Simulation summary

Na5BiMo4O16 in I41/a by hybrid DFT (HSE06) → computed least direct gap 4.70 eV
orthorhombic CsCu₂I₃ (cesium copper iodide) in No. 63 by r²SCAN+rVV10 → formation energy -0.72 eV per atom
orthorhombic KIO₃ in No. 19 by hybrid DFT (HSE06) → computed band gap 4.31 eV [experimental value: KIO3 (P1): optical gap 4.02 eV (single crystal, 298 K, optical absorption edge)]
orthorhombic FrTaB₂O₆ in No. 31 by hybrid DFT (HSE06) → computed band gap 4.96 eV
rock-salt CdS in No. 225 by DFT (r2SCAN) → net magnetic moment 0.00 μB per atom
monoclinic SbTeI in No. 12 by r²SCAN+rVV10 with independent particles and HSE06's gap, at long wavelengths → long-wave birefringence by independent particles 0.597, long-wave refractive index by independent particles 3.43
trigonal NaNb₃S₆ (sodium niobium sulfide) in No. 162 by DFT (r2SCAN) (remark: the magnetic order is undecided) → net magnetic moment 0.03 μB per atom
monoclinic BaBeSiO₄ in No. 8 by hybrid DFT (HSE06) → computed band gap 6.32 eV
monoclinic Pb(SCN)₂ in No. 15 by hybrid DFT (HSE06) → computed least direct gap 3.56 eV
K2Na2Se3S3 in P1 by r²SCAN+rVV10 → volume 25.2 Å³ per atom
Mo3P2S2 in R3m by DFT (r2SCAN) → volume 16.5 Å³ per atom
tetragonal CoCuBe₂ intermetallic in No. 123 by DFT-PBEsol → logarithmic mean energy of the phonons that couple 29.6 meV, product of λ and the phonons' mean square energy 315 meV²
monoclinic Na₂TiO₃ (sodium titanium oxide) in No. 15 by DFT (r2SCAN) → density 2.96 g/cm³, energy above competing phases -19 meV/atom, cohesive energy 5.22 eV/atom [experimental value: Na2TiO3 (phase not stated): density 3.19 g/cm³]
tetragonal InCrF₄ (indium chromium fluoride) in No. 123 by DFT (r2SCAN) → holes' distance to the next band at their edge 0.31 eV, electrons' least distance to the next band, among the states near their edge 0.75 eV, holes' least distance to the next band, among the states near their edge 0.01 eV
rhombohedral PbBi₂S₄ (lead bismuth sulfide) in No. 166 by PBEsol, of the electrons alone, at long wavelengths → refractive index 3.635, birefringence 0.919
monoclinic LiCo₃MoO₅ (lithium cobalt molybdenum oxide) in No. 15 by r²SCAN+U → volume 9.8 Å³ per atom